Within PBEsol, monoclinic HfMoN₆Zr₄ (Pm) (-1.2% uniaxial deformation along [001]) is found to have a N(E) within ~0.4 eV of E_F of 0.337 states/eV per atom, a strain energy per atom of 1.660 meV atom⁻¹ and a longitudinal stress in uniaxial tension (+) or compression (−) of -3.866 GPa.